DFT results

* cubic Fe3PdC (Pm-3m): rVV10 average DOS within approximately ±0.2 eV of the Fermi level 1.163 states/eV per atom, spin polarization near EF -32.99 %, largest atomic spin magnetic moment 2.106 μ_B
* PtRhAl2 (I4/mmm): r²SCAN (remark: without LO-TO splitting) maximum zone-center phonon frequency (no LO-TO splitting) 340 cm^-1
* rhombohedral PbMgC2O6 (R-3), on the lattice of BaMgC2O6: HSE06 calculated E_gap 5.56 eV
* TeSeO6 (Pnn2): r²SCAN average high-frequency dielectric constant 4.195, mean long-wavelength refractive index 2.048
* monoclinic wolframite-type CuWO4 (P2/c), +3% biaxial strain in the (010) plane, other dimensions held: HSE06 (remark: not the ground state) softest optical mode frequency at q = 0 (negative if unstable) 68.90 cm^-1
* monoclinic BaNbP2O8 (C2/m): GGA-PBEsol (remark: without LO-TO splitting) maximum zone-center phonon frequency (no LO-TO splitting) 1155 cm^-1
* Heusler MnPd2In: HSE06 softest optical mode frequency at q = 0 (negative if unstable) 111.1 cm^-1
* tetragonal YGeTe (P4/nmm): r²SCAN average DOS within approximately ±0.2 eV of the Fermi level 0.461 states/eV per atom
* trigonal SrRu2O6 (P-31m): r²SCAN softest optical mode frequency at q = 0 (negative if unstable) 105.5 cm^-1
* hexagonal NbAl (P-6m2): PBEsol+DMFT largest lasting magnetic moment of any d shell in the paramagnetic regime 0.095 μ_B, largest unscreened (instantaneous) d-shell local moment 1.741 μ_B, quasiparticle mass renormalization 1.100
* LiLa2NbO6 (R3): MACE-MPA-0 (machine-learned potential) softest optical mode frequency at q = 0 (negative if unstable) 92.27 cm^-1
* trigonal CdCo2O3 (P3m1): TM (remark: not the ground state) cell volume per atom 13.1 Å³ per atom
* tetragonal ZrIr2Li (P4/mmm): HSE06 softest optical mode frequency at q = 0 (negative if unstable) 91.78 cm^-1
* Cs2K2ZnBiP (R3m): rSCAN (remark: doubtful: it includes the strain energy of another functional's geometry) formation energy -0.44 eV/atom
* tetragonal Cs4KCuO2Te (P4/mmm), on the lattice of Cs4KCuO2Se: GGA-PBEsol softest optical mode frequency at q = 0 (negative if unstable) 19.02 cm^-1
* orthorhombic In3AlAs2Sb2 (Cmm2): HSE06 (remark: without LO-TO splitting) maximum zone-center phonon frequency (no LO-TO splitting) 311 cm^-1
* tetragonal TiCo4Ag3 (I4/mmm): r²SCAN (remark: doubtful) calculated E_gap 0.00 eV
* trigonal Na2ThAs2 (P-3m1), +2.4% biaxial strain in the (11-20) plane, other dimensions held: PET-OMat-S (machine-learned potential) softest optical mode frequency at q = 0 (negative if unstable) 89.51 cm^-1
* monoclinic BaSr3Mg2As4 (Cm): GGA-PBEsol cell volume per atom 29.0 Å³ per atom
* 2H-WSe2, +3% uniaxial strain along [11-20]: PET-OMAD-S+D3(BJ) (machine-learned potential) E_strain 9.783 meV per atom, uniaxial stress σ (positive in tension) 5.496 GPa
* 3C-SiC (F-43m): B3LYP calculated E_gap 2.99 eV [measured: band gap 2.2 eV (β (cubic, diamond-type))]
* tetragonal RbMg4SbBi2 (P4/mmm): r²SCAN directional harmonic mean hole mass ⟨1/mh*⟩⁻¹ 0.485 m_e
* Sb2Se2S (C2/m): PET-OMAD-S+D3(BJ) (machine-learned potential) cell volume per atom 24.0 Å³ per atom
* monoclinic BiP3S6 (P21/m): PET-MAD-S 1.6+D3(BJ) (machine-learned potential) cell volume per atom 21.9 Å³ per atom